Calculated properties

We ran r2SCAN+rVV10 on a CdCl₂/PdS₂ van der Waals heterostructure and found that its binding energy is 11.1 meV/Å², its spacing is 3.29 Å and its interface dipole is -0.0625 eV. When a CdBr₂/WSe₂ van der Waals heterostructure is calculated with r2SCAN+rVV10, the binding energy is 12.7 meV/Å², the spacing is 3.55 Å and the interface dipole is -0.0395 eV.